Calculations on the W_Hf–Sc_Hf center in monoclinic hafnium oxide (P21/c, monoclinic) (charge +2, spin 1/2, about C1 symmetry, nucleus: Hf with 7 O at 2.03 to 2.20 Å, 2.14 Å from the atom with the most spin) with DFT-HSE06 yield a net spin on the atom (in its Voronoi cell) of -0.014 electrons, a net s spin on the atom (in its PAW sphere) of -0.001 electrons, a net p spin on the atom (in its PAW sphere) of -0.001 electrons and a net d spin on the atom (in its PAW sphere) of -0.014 electrons.

With r2SCAN on HSE06 geometries, we obtain for the Te_Si–Sb_Si center in silicon (charge 0, spin 1/2, about C3v symmetry, nucleus: Si with 3 Si at 2.33 to 2.34 Å and 1 Te at 2.57 Å, with the most spin, mean of 3 alike) (remark: the cell is far too small for this state) a net spin on the atom (in its Voronoi cell) of 0.092 electrons.